Simulation summary

Task: estimate the DFT-r2SCAN result for a sheet of Cd2Br3Cl.
Answer: calculated band gap 3.98 eV

Q: What does DFT-PBE give for orthorhombic NbVP2 (Imm2, no. 44)?
A: The volume is 14.7 Å³/atom.

Task: estimate the DFT-PBE result for a two-dimensional (2D) nanosheet of In4Ga4Se3STe4 (remark: doubtful).
Answer: ionization energy 5.41 eV

Q: What does DFT-r2SCAN give for a neutral missing indium atom (V_In) in monoclinic In2GaAl3As6 (C2/m, no. 12) (36-atom supercell)?
A: The mean outward shift of the defect site's first shell of neighbours is -0.123 Å and the largest shift of a host atom is 0.638 Å.

Task: estimate the PET-OMAD-S (machine-learned potential) result for Cs2AgInCl6 double perovskite (Fm-3m).
Answer: formation energy -1.44 eV/atom

Q: What does DFT-PBEsol give for a film, in (11-20) orientation, of SrLa (slab thickness of about 12 Å)?
A: The calculated band gap is 0.00 eV.

Q: What does optB88-vdW give for the orthorhombic TiSiGe (110) surface (F222, no. 22) (slab thickness = 6.3 Å)?
A: The work function is 4.71 eV.

Q: What does RPBE give for orthorhombic Ti2TaNbO8 (Immm, no. 71) (remark: doubtful)?
A: The density of states within about 0.4 eV of the Fermi level is 0.462 states/eV per atom, the spin polarisation near the Fermi level is 56.74 % and the energy of mixing from TiTaO4 and TiNbO4 in the Cmmm structure is -4.925 meV/atom.

Q: What does DFT-PBEsol give for the monoclinic Si2CGe (010) surface (Cm, no. 8) (slab thickness = 8.5 Å)?
A: The ionization energy is 4.94 eV.

Q: What does DFT-PBEsol give for the rhombohedral Li3Ga2 (11-20) surface (R-3m, no. 166) (slab thickness = 8.7 Å)?
A: The density of states within about 0.2 eV of the Fermi level is 0.330 states/eV per atom.

Q: What does DFT-PBE give for a two-dimensional (2D) nanosheet of Ge4H (Cl substituted for the outermost H atoms)?
A: The work function is 5.82 eV.

Q: What does GLLB-SC give for monoclinic InAl2GaP4 (Cm, no. 8)?
A: The hole mass (harmonic mean over directions) is 0.394 m_e.

Q: What does DFT-PBEsol give for a film, in (10-10) orientation, of titanium (Ti) (thickness ≈ 10 Å, Nb substituted for the outermost Ti)?
A: The work function is 4.77 eV.

Q: What does DFT-PBEsol give for the (100) surface plane of orthorhombic hafnium germanate (HfGeO4) (Cmmm, no. 65) (slab thickness = 13.0 Å)?
A: The electron affinity is 6.81 eV.

Task: estimate the PET-OMat-S (machine-learned potential) result for the (11-20) surface of IrPd2NiSi2 (P3m1) (7.9 Å film).
Answer: surface energy 1.61 J/m2

Task: estimate the DFT-HSE06 result for the trigonal SnSi3C4 (11-20) surface (P3m1, no. 156) (slab thickness = 8.0 Å).
Answer: calculated smallest direct gap 1.331 eV

Task: estimate the SevenNet-l3i5 (machine-learned potential) result for In3Ga2As5 (Imm2).
Answer: lowest optical phonon at the zone centre (negative if imaginary) 48.01 cm⁻¹

Task: estimate the DFT-PBEsol result for rhombohedral NaLiN2O6 (R-3, no. 148) (remark: doubtful: it includes the strain energy of another functional's geometry).
Answer: formation energy -1.06 eV/atom

Q: What does AM05 give for Al5GaAs4Sb2 (P1)?
A: The formation energy is -0.29 eV/atom.

Task: estimate the HSEsol result for a sheet of As2Se3 (P21/c) (1 layer).
Answer: calculated smallest direct gap 2.457 eV
In the lab, bulk As2Se3 (phase not stated) shows a smallest direct gap of 2.2 eV (single crystal, optical absorption and photoconduction).

Q: What does PW91 give for the (11-20) surface plane of hexagonal titanium monoarsenide (TiAs) (P63/mmc, no. 194) (slab thickness = 5.5 Å)?
A: The calculated band gap is 0.00 eV.

Q: What does DFT-PBE give for a palladium-for-rhodium substitution (Pd_Rh) in rhombohedral Li2RhPtGa4 (R-3m, no. 166) (+2% biaxial strain in the (0001) plane (cubic {111}), 14.3% Pd substitution)?
A: The density of states within about 0.4 eV of the Fermi level is 0.325 states/eV per atom.

Task: estimate the PET-MAD-S 1.6 (machine-learned potential) result for the orthorhombic Zn2Al3 (010) surface (Immm, no. 71) (slab thickness = 7.1 Å).
Answer: surface energy 1.03 J/m2

Task: estimate the DFT-PBEsol result for tetragonal Hf2RuNi (P4/mmm, no. 123).
Answer: calculated band gap 0.00 eV

Q: What does DFT-PBEsol give for Hf2CO (R-3m)?
A: The volume is 12.0 Å³/atom.

Q: What does SCAN give for 15R-carborundum?
A: The calculated widest gap near the Fermi level is 2.322 eV and the calculated gap between filled and empty levels is 2.322 eV.
In the lab, it shows a band gap of 3.0 eV (15R, indirect).

Q: What does DFT-PBEsol give for a germanium-for-antimony substitution (Ge_Sb) (next to 2 Ga and 2 In) in orthorhombic InGa2AlSb4 (Pmm2, no. 25) (1 out of 16)?
A: The lattice constant a is 4.378 Å, the lattice constant b is 8.749 Å, the lattice constant c is 6.217 Å, the mean distance from the doped site to its 4 nearest neighbours is 2.529 Å and the change in volume per atom is -1.429 %.

Q: What does DFT-r2SCAN give for the (001) surface of MgTaNbO6 (P-421m) (9.2 Å film)?
A: The calculated smallest direct gap is 2.156 eV.

Q: What does DFT-PBE give for a neutral missing zirconium atom (V_Zr) in cubic Hf3ZrN4 (Pm-3m, no. 221) (32-atom host supercell, chemical potentials taken from the elemental phases)?
A: The formation energy is 2.28 eV.

Q: What does DFT-PBEsol give for the (110) surface plane of cubic lanthanum monoxide (LaO) (Fm-3m, no. 225) (slab thickness = 10.8 Å)?
A: The density of states within about 0.2 eV of the Fermi level is 0.587 states/eV per atom.

Q: What does DFT (LDA) give for InGa3Te4 (I-42m) (remark: doubtful: it includes the strain energy of another functional's geometry)?
A: The energy of mixing from InTe and GaTe in the I4/mcm structure is 28.27 meV/atom.

Task: estimate the DFT-PBE result for a neutral missing phosphorus atom (V_P) (site 3 of 4) in monoclinic In3Al3P4As2 (Cm, no. 8) (36-atom host supercell, chemical potentials taken from the elemental phases) (remark: doubtful: it includes the strain energy of another functional's geometry).
Answer: formation energy 2.46 eV